The reaction NH2* → NH2(g) (desorption of a radical) at a surface C atom at a step's edge on 4H-polytype SiC, (0001) surface with bilayer steps, remaining dangling bonds terminated by H (H on an adjacent C, 2.62 nm² surface cell) was studied in r2SCAN+rVV10, where its length of the C-N bond before it breaks equals 1.49 Å.